Compound; Case; Functional; Remark; Quadrupole coupling C_Q of ¹⁷O [MHz]
amorphous InGaZnO4; "O atom (bonded to 2 In, 1 Ga and 1 Zn; 3.55 Å from the defect) at an O vacancy holding one H (charge -1; as H on metal; the missing O was bonded to 3 In and 1 Ga; nearest metals In at 2.1 Å, In at 2.3 Å, Ga at 2.4 Å, In at 2.6 Å and Ga at 3.7 Å)"; LAK on r2SCAN geometries; "such values missed their lab check; a learned potential made the glass; metals trap two of the electrons, and in HSE06 such forms are almost never as stable as charge +1; the sign means little, as η is near 1"; 3.66